Relaxed structures from a DFT study of Be on In's site at the In core of the Lomer edge dislocation in InP (F-43m)

They can include metastable forms and reference structures, such as a clean host or a free molecule. Learned potentials proposed many of the starting structures, and made any amorphous part.

The defect in the dipole's cell (BeIn279P280, charge +1), relaxed in r2SCAN:
560
Lattice="20.6708 -20.9767 -2.0937 20.6722 20.9767 2.0832 0 0 16.707" pbc="T T T"
In 9.604 -1.231 -0.082
In 20.7 -18.764 -0.005
P 22.859 -17.262 -0.006
P 18.727 -17.209 -0.005
In 21.262 -12.778 -0.007
In 25.401 -12.819 -0.013
In 17.207 -12.65 -0.002
In 13.13 -12.454 -0.003
P 27.553 -11.353 -0.009
P 23.351 -11.274 -0.01
P 19.281 -11.204 -0.005
P 11.02 -11.101 0
P 15.23 -11.102 0.003
In 8.94 -6.925 -0.001
In 13.065 -6.901 -0.016
In 17.189 -6.84 -0.003
In 21.201 -6.747 -0.005
In 25.356 -6.74 -0.007
In 29.581 -6.653 -0.008
In 33.804 -6.652 -0.009
P 10.992 -5.509 -0.026
P 6.952 -5.405 -0.024
P 15.103 -5.442 0.009
P 19.121 -5.231 -0.004
P 23.234 -5.229 -0.006
P 27.412 -5.178 -0.007
P 35.972 -5.176 -0.01
P 31.692 -5.062 -0.008
In 12.339 -1.162 0.047
In 5.702 -0.855 0.003
In 1.561 -0.768 0
In 16.317 -0.843 0.005
In 20.475 -0.765 -0.003
In 24.685 -0.736 -0.006
In 38.699 -0.736 -0.01
In 28.966 -0.648 -0.007
In 34.419 -0.648 -0.009
P 9.06 -2.562 2.048
P 20.226 -20.209 2.083
In 23.121 -15.788 2.082
In 18.999 -15.744 2.085
P 21.108 -14.252 2.082
P 25.28 -14.319 2.082
P 17.114 -14.08 2.088
In 19.292 -9.758 2.084
In 23.366 -9.772 2.081
In 27.546 -9.803 2.081
In 11.019 -9.693 2.084
In 15.203 -9.684 2.081
P 8.92 -8.324 2.087
P 13.107 -8.304 2.077
P 17.265 -8.255 2.087
P 25.449 -8.261 2.081
P 21.314 -8.227 2.082
P 29.618 -8.209 2.08
In 11.002 -4.119 2.079
In 7.059 -4.015 2.086
In 14.974 -4.006 2.088
In 18.897 -3.766 2.084
In 23.015 -3.742 2.082
In 27.26 -3.665 2.081
In 36.123 -3.664 2.079
In 31.692 -3.511 2.08
P 12.957 -2.574 2.08
P 5.246 -2.285 2.091
P 16.785 -2.278 2.087
P 20.878 -2.222 2.082
P 25.043 -2.209 2.082
P 38.337 -2.208 2.078
P 29.361 -2.118 2.081
P 34.021 -2.117 2.079
In 8.506 2.003 2.09
In 13.533 2.022 2.094
In 4.209 2.179 2.088
In 17.831 2.187 2.086
In 22.011 2.214 2.083
In 26.102 2.249 2.082
In 37.283 2.249 2.078
In 29.916 2.757 2.08
In 33.469 2.758 2.08
P 11.021 3.208 2.086
P 6.462 3.603 2.085
P 15.582 3.613 2.084
P 19.854 3.719 2.083
P 23.985 3.766 2.083
P 27.809 4.07 2.081
P 35.576 4.07 2.08
P 31.692 4.471 2.081
In 8.943 8.007 2.085
In 13.099 8.012 2.085
In 17.317 8.173 2.082
In 21.455 8.206 2.083
In 25.504 8.326 2.083
In 29.582 8.524 2.082
P 11.02 9.605 2.084
P 15.16 9.628 2.084
P 19.367 9.712 2.083
P 23.435 9.778 2.082
P 27.481 9.873 2.086
In 17.36 14.241 2.084
In 21.515 14.234 2.082
In 25.541 14.165 2.067
P 23.591 15.749 2.082
P 19.48 15.751 2.082
In 20.701 -18.765 4.171
P 22.858 -17.262 4.171
P 18.727 -17.212 4.171
In 21.26 -12.778 4.172
In 25.4 -12.818 4.176
In 17.198 -12.64 4.172
In 13.128 -12.449 4.173
P 27.552 -11.353 4.171
P 23.349 -11.273 4.173
P 19.279 -11.204 4.172
P 11.02 -11.093 4.174
P 15.221 -11.086 4.172
In 8.946 -6.917 4.174
In 13.078 -6.907 4.173
In 17.181 -6.828 4.172
In 21.2 -6.747 4.17
In 25.355 -6.74 4.169
In 29.58 -6.653 4.168
In 33.802 -6.652 4.168
P 11.008 -5.52 4.173
P 6.933 -5.429 4.175
P 15.1 -5.428 4.173
P 19.122 -5.23 4.171
P 23.233 -5.229 4.17
P 27.412 -5.178 4.169
P 35.969 -5.177 4.167
P 31.691 -5.062 4.168
In 9.639 -1.229 4.173
In 12.378 -1.225 4.173
In 1.561 -0.769 4.176
In 5.712 -0.849 4.176
In 16.316 -0.837 4.172
In 20.475 -0.767 4.171
In 24.685 -0.737 4.17
In 38.698 -0.737 4.166
In 28.966 -0.649 4.169
In 34.418 -0.649 4.167
P 7.928 0.612 4.175
P 14.097 0.614 4.173
P 3.747 0.736 4.176
P 18.288 0.739 4.171
P 22.482 0.767 4.171
P 26.697 0.826 4.17
P 36.685 0.827 4.166
P 30.575 1.374 4.168
P 32.809 1.375 4.168
In 11.02 4.808 4.174
In 6.654 5.098 4.175
In 15.389 5.11 4.173
In 19.593 5.196 4.172
In 23.712 5.233 4.172
In 27.695 5.504 4.17
In 35.689 5.504 4.168
In 31.692 5.824 4.169
P 8.918 6.441 4.174
P 13.122 6.444 4.173
P 17.435 6.666 4.172
P 21.606 6.73 4.173
P 25.597 6.894 4.172
P 29.587 7.134 4.171
P 33.797 7.134 4.17
In 11.02 11.168 4.174
In 15.167 11.18 4.172
In 19.352 11.215 4.171
In 23.428 11.232 4.166
In 27.494 11.283 4.169
P 17.264 12.72 4.172
P 25.453 12.74 4.159
P 13.092 12.769 4.173
P 21.402 12.756 4.17
In 19.696 17.236 4.172
In 23.809 17.208 4.173
P 21.829 18.755 4.171
P 20.227 -20.209 6.26
In 23.126 -15.79 6.261
In 19.002 -15.745 6.258
P 21.112 -14.254 6.26
P 25.294 -14.334 6.266
P 17.116 -14.081 6.257
In 19.291 -9.757 6.259
In 23.363 -9.766 6.258
In 27.548 -9.801 6.258
In 11.019 -9.693 6.263
In 15.202 -9.683 6.263
P 8.919 -8.323 6.261
P 13.106 -8.304 6.269
P 17.264 -8.254 6.257
P 25.449 -8.26 6.258
P 21.311 -8.224 6.259
P 29.619 -8.208 6.257
In 11.002 -4.119 6.267
In 7.06 -4.014 6.264
In 14.974 -4.006 6.258
In 18.898 -3.767 6.258
In 23.015 -3.742 6.258
In 27.26 -3.665 6.257
In 36.122 -3.664 6.256
In 31.692 -3.511 6.256
P 9.06 -2.561 6.299
P 12.957 -2.574 6.265
P 5.246 -2.285 6.26
P 16.786 -2.278 6.256
P 20.878 -2.222 6.259
P 25.043 -2.209 6.258
P 38.337 -2.208 6.255
P 29.361 -2.118 6.257
P 34.02 -2.117 6.256
In 8.505 2.002 6.26
In 13.534 2.022 6.251
In 4.209 2.179 6.263
In 17.831 2.187 6.257
In 22.011 2.213 6.258
In 26.102 2.249 6.258
In 37.283 2.248 6.255
In 29.916 2.756 6.257
In 33.469 2.756 6.256
P 11.021 3.208 6.262
P 6.462 3.603 6.265
P 15.582 3.613 6.261
P 19.854 3.719 6.26
P 23.985 3.765 6.259
P 27.809 4.068 6.257
P 35.576 4.069 6.256
P 31.692 4.469 6.257
In 8.943 8.007 6.264
In 13.099 8.013 6.261
In 17.318 8.174 6.261
In 21.46 8.212 6.259
In 25.507 8.331 6.258
In 29.583 8.53 6.257
P 11.02 9.605 6.263
P 15.161 9.629 6.261
P 19.369 9.714 6.261
P 23.44 9.787 6.259
P 27.483 9.881 6.258
In 25.526 14.148 6.258
In 17.356 14.239 6.261
In 21.51 14.233 6.259
P 19.476 15.75 6.26
P 23.585 15.745 6.259
In 20.706 -18.765 8.347
P 22.867 -17.266 8.349
P 18.731 -17.211 8.348
In 21.262 -12.777 8.348
In 25.399 -12.813 8.347
In 17.207 -12.65 8.345
In 13.13 -12.454 8.348
P 27.554 -11.352 8.347
P 23.349 -11.27 8.347
P 19.281 -11.204 8.348
P 11.02 -11.101 8.348
P 15.229 -11.101 8.342
In 8.94 -6.925 8.349
In 17.189 -6.839 8.347
In 21.201 -6.746 8.347
In 25.356 -6.74 8.346
In 29.581 -6.653 8.345
In 33.804 -6.651 8.345
P 15.103 -5.441 8.336
P 19.12 -5.231 8.346
P 23.234 -5.228 8.347
P 27.412 -5.177 8.346
P 35.972 -5.176 8.345
P 31.692 -5.062 8.345
In 12.34 -1.162 8.299
In 5.701 -0.854 8.347
In 16.318 -0.843 8.338
In 20.476 -0.766 8.345
In 24.685 -0.737 8.346
In 38.699 -0.737 8.343
In 28.966 -0.649 8.346
In 34.418 -0.649 8.344
P 7.909 0.615 8.347
P 14.104 0.621 8.343
P 18.285 0.738 8.347
P 22.482 0.768 8.347
P 26.697 0.826 8.347
P 36.686 0.827 8.344
P 30.576 1.374 8.345
P 32.809 1.375 8.345
In 11.019 4.809 8.348
In 19.593 5.199 8.345
In 23.712 5.233 8.346
In 27.696 5.504 8.345
In 35.691 5.504 8.343
In 31.693 5.824 8.344
P 21.607 6.731 8.346
P 25.597 6.894 8.344
P 29.588 7.134 8.343
P 33.798 7.133 8.342
In 15.167 11.181 8.35
In 19.353 11.216 8.349
In 27.493 11.283 8.346
P 17.265 12.72 8.35
P 21.402 12.757 8.349
In 19.696 17.235 8.348
In 23.809 17.208 8.345
P 21.829 18.755 8.348
In 13.065 -6.901 8.362
P 10.991 -5.508 8.373
P 6.952 -5.404 8.373
In 9.604 -1.231 8.429
In 1.561 -0.769 8.353
P 3.744 0.738 8.352
In 6.668 5.074 8.368
In 15.386 5.106 8.35
P 8.92 6.438 8.354
P 13.121 6.444 8.35
P 17.432 6.663 8.35
In 11.021 11.17 8.35
In 23.428 11.232 8.351
P 25.453 12.741 8.358
P 13.093 12.77 8.35
P 12.925 -2.646 10.338
P 20.245 -20.212 10.436
In 23.126 -15.789 10.436
In 19.003 -15.745 10.436
P 21.113 -14.254 10.435
P 25.287 -14.324 10.435
P 17.117 -14.081 10.436
In 19.296 -9.759 10.437
In 23.366 -9.767 10.435
In 27.549 -9.8 10.434
In 11.018 -9.704 10.438
In 15.22 -9.705 10.431
P 8.916 -8.339 10.431
P 13.121 -8.336 10.428
P 17.268 -8.256 10.437
P 25.45 -8.259 10.435
P 21.314 -8.224 10.436
P 29.62 -8.207 10.434
In 15.004 -4.045 10.425
In 18.899 -3.77 10.434
In 23.015 -3.743 10.435
In 27.261 -3.665 10.434
In 36.127 -3.663 10.433
In 31.694 -3.511 10.433
P 5.266 -2.28 10.444
P 16.778 -2.278 10.434
P 20.876 -2.222 10.434
P 25.043 -2.209 10.435
P 38.345 -2.208 10.432
P 29.362 -2.118 10.434
P 34.024 -2.117 10.433
In 13.501 2.031 10.404
In 4.221 2.177 10.44
In 17.826 2.195 10.424
In 22.01 2.215 10.434
In 26.102 2.25 10.434
In 37.286 2.249 10.431
In 29.917 2.757 10.434
In 33.47 2.758 10.432
P 11.015 3.205 10.437
P 15.568 3.606 10.441
P 19.852 3.722 10.434
P 23.984 3.766 10.435
P 27.809 4.07 10.433
P 35.578 4.07 10.432
P 31.693 4.471 10.433
In 8.946 8.009 10.44
In 13.099 8.014 10.437
In 17.318 8.174 10.437
In 21.455 8.206 10.436
In 25.505 8.326 10.433
In 29.582 8.524 10.432
P 11.021 9.607 10.439
P 15.16 9.629 10.438
P 19.368 9.713 10.438
P 23.435 9.778 10.436
P 27.481 9.873 10.43
In 17.36 14.241 10.438
In 21.515 14.234 10.437
In 25.541 14.165 10.45
P 23.591 15.749 10.437
P 19.481 15.751 10.438
In 10.94 -4.162 10.502
In 7.11 -3.976 10.457
In 8.513 1.925 10.47
P 6.492 3.568 10.463
P 9.111 -2.47 10.644
In 20.706 -18.765 12.525
P 22.868 -17.266 12.522
P 18.732 -17.212 12.524
In 21.263 -12.778 12.524
In 25.4 -12.813 12.523
In 17.206 -12.65 12.525
In 13.132 -12.454 12.526
P 27.554 -11.352 12.522
P 23.35 -11.27 12.523
P 19.282 -11.205 12.525
P 11.021 -11.103 12.527
P 15.23 -11.099 12.526
In 8.915 -6.956 12.528
In 13.114 -6.961 12.526
In 17.195 -6.838 12.525
In 21.203 -6.747 12.524
In 25.357 -6.74 12.523
In 29.582 -6.652 12.522
In 33.805 -6.651 12.522
P 11.02 -5.613 12.528
P 6.941 -5.421 12.528
P 15.104 -5.439 12.526
P 19.124 -5.229 12.525
P 23.235 -5.228 12.524
P 27.413 -5.177 12.523
P 35.973 -5.176 12.521
P 31.693 -5.061 12.522
Be 8.972 -1.522 12.527
In 12.917 -1.527 12.526
In 1.583 -0.771 12.53
In 5.757 -0.841 12.529
In 16.388 -0.832 12.526
In 20.491 -0.771 12.525
In 24.688 -0.737 12.524
In 38.709 -0.736 12.52
In 28.968 -0.649 12.523
In 34.422 -0.648 12.521
P 8.137 0.409 12.528
P 3.783 0.73 12.529
P 14.085 0.652 12.526
P 18.313 0.767 12.525
P 22.487 0.772 12.524
P 26.699 0.828 12.523
P 36.693 0.826 12.52
P 30.578 1.375 12.522
P 32.812 1.376 12.522
In 11.025 4.806 12.527
In 6.661 5.094 12.528
In 15.384 5.11 12.526
In 19.591 5.196 12.525
In 23.711 5.232 12.524
In 27.695 5.504 12.522
In 35.692 5.504 12.52
In 31.693 5.824 12.521
P 8.923 6.439 12.527
P 13.121 6.446 12.527
P 17.431 6.663 12.525
P 21.604 6.728 12.524
P 25.597 6.893 12.522
P 29.588 7.133 12.521
P 33.799 7.133 12.52
In 11.022 11.171 12.527
In 15.167 11.181 12.526
In 19.352 11.216 12.526
In 23.422 11.226 12.524
In 27.489 11.27 12.52
P 17.265 12.72 12.526
P 25.449 12.728 12.526
P 13.094 12.771 12.527
P 21.402 12.757 12.525
In 19.705 17.237 12.526
In 23.828 17.209 12.523
P 21.845 18.754 12.525
P 9.11 -2.47 14.411
P 20.227 -20.208 14.613
In 23.126 -15.79 14.611
In 19.003 -15.746 14.613
P 21.113 -14.254 14.612
P 25.294 -14.334 14.603
P 17.117 -14.082 14.615
In 19.296 -9.759 14.613
In 23.365 -9.767 14.612
In 27.549 -9.801 14.611
In 11.017 -9.704 14.616
In 15.22 -9.705 14.621
P 8.915 -8.34 14.624
P 13.12 -8.337 14.625
P 17.268 -8.256 14.614
P 25.45 -8.26 14.611
P 21.313 -8.224 14.613
P 29.62 -8.208 14.611
In 10.941 -4.16 14.553
In 7.11 -3.976 14.599
In 15.004 -4.046 14.626
In 18.9 -3.771 14.616
In 23.015 -3.743 14.613
In 27.261 -3.665 14.611
In 36.127 -3.663 14.609
In 31.694 -3.511 14.61
P 5.266 -2.28 14.614
P 16.778 -2.278 14.617
P 20.876 -2.221 14.616
P 25.043 -2.208 14.612
P 38.345 -2.208 14.608
P 29.362 -2.118 14.611
P 34.024 -2.117 14.609
In 8.513 1.925 14.587
In 13.501 2.032 14.648
In 4.221 2.177 14.618
In 17.825 2.194 14.626
In 22.01 2.215 14.614
In 26.102 2.249 14.612
In 37.286 2.249 14.608
In 29.917 2.757 14.61
In 33.471 2.758 14.611
P 11.015 3.205 14.618
P 6.492 3.568 14.593
P 15.568 3.606 14.61
P 19.852 3.721 14.615
P 23.984 3.766 14.613
P 27.809 4.069 14.611
P 35.579 4.07 14.609
P 31.694 4.471 14.61
In 8.946 8.009 14.615
In 13.099 8.014 14.616
In 17.317 8.174 14.614
In 21.455 8.205 14.613
In 25.505 8.325 14.612
In 29.581 8.522 14.611
P 11.021 9.607 14.616
P 15.16 9.629 14.614
P 19.368 9.712 14.614
P 23.435 9.777 14.612
P 27.482 9.873 14.611
In 17.36 14.241 14.615
In 21.516 14.235 14.613
In 25.532 14.153 14.612
P 23.592 15.75 14.613
P 19.482 15.751 14.614
P 12.927 -2.646 14.715
P 7.91 0.615 16.71
P 14.103 0.621 16.709
P 3.745 0.738 16.707
P 18.284 0.738 16.703
P 22.481 0.768 16.701
P 26.697 0.827 16.701
P 36.686 0.828 16.696
P 30.576 1.375 16.699
P 32.809 1.376 16.699
In 11.019 4.809 16.706
In 6.668 5.073 16.689
In 15.385 5.106 16.702
In 19.592 5.197 16.704
In 23.712 5.232 16.702
In 27.696 5.504 16.7
In 35.692 5.504 16.698
In 31.693 5.824 16.699
P 8.92 6.438 16.702
P 13.121 6.444 16.703
P 17.431 6.662 16.701
P 21.606 6.729 16.702
P 25.597 6.893 16.701
P 29.588 7.133 16.7
P 33.799 7.133 16.698
In 11.022 11.17 16.704
In 15.167 11.18 16.703
In 19.352 11.216 16.702
In 23.422 11.225 16.7
In 27.488 11.27 16.703
P 17.265 12.72 16.702
P 25.449 12.728 16.697
P 13.093 12.77 16.703
P 21.402 12.756 16.701
In 19.705 17.237 16.702
In 23.827 17.209 16.703
P 21.845 18.755 16.701
